{"compound": "Ta11TcGe24", "space_group": "C222", "system": "dilute Tc solute", "method": "r²SCAN", "dopant heat of solution ΔH_sol [eV]": 0.08, "E_sol(dopant) at the solubility limit [eV]": 0.68, "change in supercell volume induced by a single dopant atom [Å³]": -4.0, "vacancy–solute binding energy Eb [eV]": 0.31}
{"compound": "UZr7B16", "space_group": "P6/mmm", "system": "dilute U solute", "method": "r²SCAN", "dopant heat of solution ΔH_sol [eV]": -0.17, "E_sol(dopant) at the solubility limit [eV]": 1.62, "change in supercell volume induced by a single dopant atom [Å³]": 7.1}
{"compound": "Zr7MoB16 (zirconium molybdenum boride)", "space_group": "P6/mmm", "system": "dilute Mo impurity", "method": "r²SCAN", "dopant heat of solution ΔH_sol [eV]": -0.64, "E_sol(dopant) at the solubility limit [eV]": 0.70, "change in supercell volume induced by a single dopant atom [Å³]": -5.4, "vacancy–solute binding energy Eb [eV]": 0.84}
{"compound": "Y7AmB16 (yttrium americium boride)", "space_group": "P6/mmm", "system": "dilute Am impurity", "method": "r²SCAN", "dopant heat of solution ΔH_sol [eV]": 1.23, "E_sol(dopant) at the solubility limit [eV]": 1.23, "change in supercell volume induced by a single dopant atom [Å³]": 1.5, "vacancy–solute binding energy Eb [eV]": 0.26}
{"compound": "HoMo15C8 (holmium molybdenum carbide)", "space_group": "P1", "system": "dilute Ho impurity", "method": "r²SCAN", "dopant heat of solution ΔH_sol [eV]": 0.14, "E_sol(dopant) at the solubility limit [eV]": 1.32, "change in supercell volume induced by a single dopant atom [Å³]": 8.0}
{"compound": "Mo26Sb", "space_group": "Im-3m", "system": "dilute Sb solute", "method": "r²SCAN", "dopant heat of solution ΔH_sol [eV]": 0.64, "E_sol(dopant) at the solubility limit [eV]": 0.64, "change in supercell volume induced by a single dopant atom [Å³]": 3.6, "vacancy–solute binding energy Eb [eV]": 0.69}
{"compound": "Ta48Ge15Sb", "space_group": "P1", "system": "dilute Sb solute", "method": "r²SCAN", "dopant heat of solution ΔH_sol [eV]": 0.22, "E_sol(dopant) at the solubility limit [eV]": 0.88, "change in supercell volume induced by a single dopant atom [Å³]": 7.4, "vacancy–solute binding energy Eb [eV]": 0.75}
{"compound": "Ru15IrSi16 (ruthenium iridium silicide)", "space_group": "Fm-3m", "system": "dilute Ir impurity", "method": "r²SCAN", "dopant heat of solution ΔH_sol [eV]": -0.19, "E_sol(dopant) at the solubility limit [eV]": 0.75, "change in supercell volume induced by a single dopant atom [Å³]": 1.8}
{"compound": "W16Mo15Ru", "space_group": "Immm", "system": "dilute Ru solute", "method": "r²SCAN", "remark": "with the Ru on W", "dopant heat of solution ΔH_sol [eV]": 0.71, "E_sol(dopant) at the solubility limit [eV]": 0.78, "change in supercell volume induced by a single dopant atom [Å³]": -2.1, "vacancy–solute binding energy Eb [eV]": 0.50}
{"compound": "Hf15MoC16", "space_group": "R-3m", "system": "dilute Mo solute", "method": "r²SCAN", "dopant heat of solution ΔH_sol [eV]": 0.09, "E_sol(dopant) at the solubility limit [eV]": 0.48, "change in supercell volume induced by a single dopant atom [Å³]": -5.6, "vacancy–solute binding energy Eb [eV]": 0.45}
{"compound": "LiMg7B16 (lithium magnesium boride)", "space_group": "P6/mmm", "system": "dilute Li impurity", "method": "r²SCAN", "dopant heat of solution ΔH_sol [eV]": 0.17, "E_sol(dopant) at the solubility limit [eV]": 0.67, "change in supercell volume induced by a single dopant atom [Å³]": -1.9, "vacancy–solute binding energy Eb [eV]": 0.05}